Calculated properties

Q: What does TM give for Ti2Si2O7 (C2/m)?
A: The D(E) averaged from about 0.4 eV below to about 0.4 eV above E_F is 0.309 states/eV per atom, the electron spin polarization in an energy window around E_F is 82.62 % and the highest spin moment of any atom is 0.849 Bohr magnetons.

Task: estimate the rSCAN result for Al₂Pt₂RuCoTi₂ (C222).
Answer: D(E) averaged from about 0.4 eV below to about 0.4 eV above E_F 0.418 states/eV per atom, electron spin polarization in an energy window around E_F 7.34 % and highest spin moment of any atom 1.620 Bohr magnetons

Q: What does HSE06 give for Pt₅Pd₃ (Amm2)?
A: The D(E) averaged from about 0.4 eV below to about 0.4 eV above E_F is 1.091 states/eV per atom and the maximum zone-centre phonon frequency ω_max of the modelled cell is 228.6 cm^-1.

Task: estimate the r2SCAN+D3(BJ) result for Pt₂NbTaS₆Se₂ (Cm) (-3% biaxial strain in the (001) plane).
Answer: D(E) averaged from about 0.4 eV below to about 0.4 eV above E_F 0.349 states/eV per atom, E_strain 12.42 meV per atom and average in-plane stress (σ_xx + σ_yy)/2 (tensile > 0) -3.652 GPa

Task: estimate the vdW-DF3-opt1 result for MoTi₃ (Imma).
Answer: D(E) averaged from about 0.4 eV below to about 0.4 eV above E_F 1.418 states/eV per atom

Q: What does HSE06 give for WHfSi (P4/nmm)?
A: The D(E) averaged from about 0.4 eV below to about 0.4 eV above E_F is 0.447 states/eV per atom and the maximum zone-centre phonon frequency ω_max of the modelled cell is 377.1 cm^-1.

Q: What does PBEsol give for Al₃CuTi₂ (P2/m)?
A: The D(E) averaged from about 0.4 eV below to about 0.4 eV above E_F is 0.529 states/eV per atom and the maximum zone-centre phonon frequency ω_max of the modelled cell is 392.8 cm^-1.

Q: What does r2SCAN+rVV10 give for Cu3Rh (Immm)?
A: The D(E) averaged from about 0.4 eV below to about 0.4 eV above E_F is 0.790 states/eV per atom.

Task: estimate the r2SCAN+D3(BJ)-ATM result for Sc5P4As (Immm).
Answer: D(E) averaged from about 0.4 eV below to about 0.4 eV above E_F 0.115 states/eV per atom

Q: What does LDA give for SnHf₂Se₅Te (Cm)?
A: The D(E) averaged from about 0.4 eV below to about 0.4 eV above E_F is 0.229 states/eV per atom.

Task: estimate the r2SCAN+rVV10 result for MoGeO₂ (C2/m) (remark: doubtful).
Answer: D(E) averaged from about 0.4 eV below to about 0.4 eV above E_F 0.345 states/eV per atom

Q: What does LDA give for VNbTi₄Si₄ (P4/m)?
A: The D(E) averaged from about 0.4 eV below to about 0.4 eV above E_F is 0.588 states/eV per atom.

Task: estimate the HSE06 result for SnGaPd (F4̄3m).
Answer: D(E) averaged from about 0.4 eV below to about 0.4 eV above E_F 0.310 states/eV per atom and maximum zone-centre phonon frequency ω_max of the modelled cell 180.2 cm^-1

Task: estimate the PBEsol result for In5GaS8 (I-4) (at 2 GPa).
Answer: D(E) averaged from about 0.4 eV below to about 0.4 eV above E_F 0.229 states/eV per atom

Task: estimate the PBEsol result for Ni₂ZrSi₂ (Fmmm).
Answer: D(E) averaged from about 0.4 eV below to about 0.4 eV above E_F 0.607 states/eV per atom

Task: estimate the PBEsol result for MoNbW₈ (P1̄).
Answer: D(E) averaged from about 0.4 eV below to about 0.4 eV above E_F 0.463 states/eV per atom, G_Hill 146.0 GPa, modulus of elasticity (Hill average) 377.7 GPa, maximum zone-centre phonon frequency ω_max of the modelled cell 273.0 cm^-1, E_mix (ref. W₄Mo and W₄Nb, both I4/m) -2.376 meV per atom and ν (Hill average) 0.293